Simulation summary

arsenopyrite-type OsAsS, (010) slab / r2SCAN+rVV10 / surface energy 1.77 J/m2
orthorhombic PdIn6Sn2 (Amm2) / r²SCAN / formation energy -0.12 eV/atom